Q: What does r2SCAN+rVV10 give for tetragonal ThSb2 [No. 139]?
A: The total magnetic moment per atom is 0.00 μB per atom.

Q: What does r2SCAN give for monoclinic Mg2RhB6 [No. 12]?
A: The total magnetic moment per atom is 0.00 μB per atom.

Q: What does vdW-DF-cx give for TlSbS2 [R-3m]?
A: The total magnetic moment per atom is 0.00 μB per atom.

Task: estimate the r2SCAN+rVV10 result for monoclinic WTeO5 [No. 4].
Answer: total magnetic moment per atom 0.00 μB per atom

Task: estimate the r2SCAN result for cubic Ca2ReH6 [No. 225].
Answer: total magnetic moment per atom 0.00 μB per atom

Q: What does r2SCAN give for orthorhombic LiPd2PtH2 [No. 25]?
A: The total magnetic moment per atom is 0.00 μB per atom.

Q: What does r2SCAN+D4 give for orthorhombic Se2Cl2 [No. 41]?
A: The total magnetic moment per atom is 0.00 μB per atom.

Task: estimate the r2SCAN result for Ba2AgCuO4 [I4/mmm].
Answer: total magnetic moment per atom 0.00 μB per atom

Task: estimate the r2SCAN result for orthorhombic ThBe2H2 [No. 53].
Answer: total magnetic moment per atom 0.00 μB per atom

Q: What does r2SCAN+rVV10 give for orthorhombic LuPdZn [No. 62]?
A: The total magnetic moment per atom is 0.00 μB per atom.

Task: estimate the r2SCAN+rVV10 result for hexagonal ScZnSi [No. 187].
Answer: total magnetic moment per atom 0.00 μB per atom

Task: estimate the PBEsol result for tetragonal CoScN [No. 123].
Answer: total magnetic moment per atom 0.36 μB per atom